{"compound": "orthorhombic Mn₂Co₃Al", "space_group": "Cmmm", "method": "RPBE", "remark": "on (010)", "C_dl (RPBE) [μF/cm²]": 20.1, "RPBE potential of zero charge U_PZC [V]": -0.29}
{"compound": "YbNiBi", "space_group": "F-43m", "method": "r²SCAN+rVV10", "E_f [eV/atom]": -0.56}
{"compound": "monoclinic CeCoGa(0 0 1) surface", "space_group": "C2/m", "system": "no spin", "method": "r²SCAN", "γ_surf [J/m^2]": 1.20}
{"compound": "tetragonal Ga₃AlP₄", "space_group": "I-42m", "system": "Be interstitial", "method": "the study of a defect (r²SCAN, against HSE06's band edges)", "defect formation enthalpy at mid-gap E_F under the growth conditions most favourable to the defect [eV]": 2.41, "interstitial E_f at E_F = E_g/2 (elemental chemical potential) [eV]": 2.41}
{"compound": "TaW2B4", "space_group": "Immm", "method": "r²SCAN+rVV10", "calculated band gap [eV]": 0.00}
{"compound": "monoclinic Ga₈Nb₇PO₃₂(0 1 0) surface", "space_group": "Cm", "method": "r²SCAN", "γ_surf [J/m^2]": 1.07}
{"compound": "Sc16HfGe15O56", "space_group": "R-3m", "method": "HSE", "calculated E_g (with SOC) [eV]": 5.47}
{"compound": "Sc3TiNi4", "space_group": "P4/mmm", "method": "r²SCAN", "shear modulus [GPa]": 51, "E-modulus [GPa]": 135}